[r2SCAN+rVV10] Au(111) in contact with SnO(001) (litharge type) (remark: this method failed its lab check): interface separation energy = 0.98 J/m^2, work of adhesion (lesser of the work of separation and twice the metal surface energy) = 0.98 J/m^2, Young–Dupré contact angle = 101 deg
[r2SCAN with HSE06 band edges] ErAs on GaN(000-1) (remark: this method failed its lab check; 4f levels left out): n-SBH = 0.83 eV, p-SBH = 2.32 eV
[r2SCAN with HSE06 band edges] film of MgAg on F-terminated diamond(001) (remark: this method failed its lab check): n-SBH = 0.46 eV, p-SBH = 4.84 eV
[r2SCAN meta-GGA] a-SiO2/largely crystalline HfO2 with a layer of (U,Al)O_x, U:Al = 75:25 (remark: a learned potential made the glass): change in threshold voltage = -0.113 V, increase in stack thickness = 3.650 Å, formation energy E_f per cation (crystalline oxide reference) = 0.354 eV
[r2SCAN+rVV10] fcc Au(110)/M-LiTa3O8(110) junction (remark: this method failed a lab check: work of separation): work of separation per unit area = 0.48 J/m^2
[r2SCAN+rVV10 with HSE06 band edges] tetragonal CdZnTe2(112) [zincblende (110)]/trigonal MgI2(0001) heterostructure: valence band lineup (film measured from the substrate) = 1.44 eV, conduction band lineup (film measured from the substrate) = -1.17 eV
[r2SCAN+rVV10] TiAl(101) in contact with MgO(001) (rock salt type): equilibrium interfacial distance d_0 = 2.44 Å
[r2SCAN+rVV10] orthorhombic FeB(110)/orthorhombic Cu2GeTe3(010) junction: work of separation per unit area = 1.31 J/m^2, minimum interfacial distance = 2.00 Å, contact potential = 0.17 eV
[r2SCAN+rVV10 with HSE06 band edges] Fm-3m NdS(100) on F-43m ScPtSb(100) (remark: this method failed a lab check: a barrier's change between two metals on one substrate; 4f levels left out): n-SBH = 0.72 eV, p-SBH = 0.06 eV
[r2SCAN+rVV10 with HSE06 band edges] hexagonal Hf(0001)/rhombohedral Al2O3(0001) interface (remark: this method failed a lab check: a barrier's change between two metals on one substrate): n-SBH = 3.77 eV, p-SBH = 4.43 eV
[r2SCAN+rVV10] hexagonal AuSn(10-11)/orthorhombic Ti3B4(001) junction: work of separation per unit area = 2.98 J/m^2, minimum interfacial distance = 2.52 Å, contact potential = 0.61 eV
[r2SCAN+rVV10] Pm-3m LuMg(100) on R-3c Al2O3(11-23) (remark: this method failed a lab check: work of separation): work of separation per unit area = 2.59 J/m^2
[r2SCAN with HSE06 band edges] AuAl2 on diamond(111) (remark: this method failed its lab check): n-SBH = 4.27 eV, p-SBH = 1.02 eV
[r2SCAN with HSE06 band edges] film of YH2 on ZnO(10-10) (remark: this method failed its lab check): n-SBH = -0.11 eV, p-SBH = 2.61 eV
[r2SCAN meta-GGA] film of HfSi2 on Si(111), with segregated Zr: interfacial energy γ = 0.67 J/m^2
[r2SCAN+rVV10] orthorhombic YGe(111)/CrB-type TaB(111) junction: work of separation per unit area = 2.91 J/m^2, minimum interfacial distance = 2.13 Å, contact potential = -0.66 eV
[r2SCAN+rVV10 with HSE06 band edges] hexagonal NbSi2(10-10)/orthorhombic Sb2Se3(100) interface (remark: this method failed a lab check: a barrier's change between two metals on one substrate): n-SBH = 0.12 eV, p-SBH = 1.22 eV
[r2SCAN+rVV10 with HSE06 band edges] hexagonal V2AlC(0001)/orthorhombic GeSe(100) interface (remark: this method failed a lab check: a barrier's change between two metals on one substrate): n-SBH = 0.06 eV, p-SBH = 1.27 eV
[r2SCAN with HSE06 band edges] film of Y2Au on Ga2AsSb(110) (remark: this method failed its lab check): n-SBH = 0.10 eV, p-SBH = 0.31 eV
[r2SCAN meta-GGA] largely disordered Mg3Ti gate on a-HfSiO4, with 4.5 O/nm² at the interface (remark: a learned potential made the glass; this method failed its lab check): EWF = 3.720 eV
[r2SCAN with HSE06's opening] a-SiO2/largely crystalline HfO2 with a layer of (Ba,Dy)O_x, Ba:Dy = 75:25 (remark: a learned potential made the glass; 4f levels left out): calculated VBM-to-CBM gap of the slab = 4.629 eV
[r2SCAN meta-GGA] film of MoB on 3C-SiC(110): interfacial energy γ = 2.30 J/m^2
[r2SCAN+rVV10] Au(001) on NaF(001) (rock salt structure): equilibrium interfacial distance d_0 = 2.99 Å
[HSE06 with r2SCAN's spin-orbit shift] CdPSe3 on WSe2: calculated band gap of the bottom layer = 1.720 eV, calculated band gap of the top layer = 2.368 eV